{"compound": "tetragonal Pd12Sn3Y", "space_group": "No. 123", "method": "r²SCAN", "absorptive part of the interband relative permittivity at 3 eV": 13, "absorptive part of the interband relative permittivity at 5 eV": 7.0}
{"compound": "orthorhombic BaSc2Te4", "space_group": "No. 62", "method": "r2SCAN + SOC", "valence-band spin splitting [meV]": 0.00, "spin-splitting parameter α of the valence band [eV Å]": 0.00, "conduction-band spin splitting [meV]": 0.00, "conduction band spin splitting parameter α_c [eV Å]": 0.00}
{"compound": "tetragonal Ag5Zn", "space_group": "No. 123", "method": "r²SCAN", "worst-axis ρ_0λ [×10⁻¹⁶ Ω m²]": 9.64}
{"compound": "trigonal NiO9Pu2Rb3", "space_group": "No. 164", "method": "r2SCAN+U", "saturation magnetisation μ_0M_s [T]": 0.27}
{"compound": "orthorhombic Ga6Mn2Sc3", "space_group": "No. 62", "method": "r²SCAN", "elastic stiffness constant C44 [GPa]": 61.5, "elastic stiffness constant C55 [GPa]": 54.1, "elastic stiffness constant C66 [GPa]": 65.4}
{"compound": "monoclinic Nb5S8", "space_group": "No. 12", "method": "r2SCAN+rVV10", "magnetic moment per atom [μ_B/atom]": 0.00}
{"compound": "cubic CeMnNi4", "space_group": "No. 216", "method": "r²SCAN", "elastic stiffness constant C11 [GPa]": 212, "elastic stiffness constant C12 [GPa]": 114, "elastic stiffness constant C44 [GPa]": 75.3}
{"compound": "tetragonal Au2BaBiSn", "space_group": "No. 119", "method": "r2SCAN+rVV10", "elastic stiffness constant C11 [GPa]": 88.1, "elastic stiffness constant C12 [GPa]": 49.3, "elastic stiffness constant C13 [GPa]": 61.4, "elastic stiffness constant C33 [GPa]": 79.1, "elastic stiffness constant C44 [GPa]": 15.1, "elastic stiffness constant C66 [GPa]": 28.0}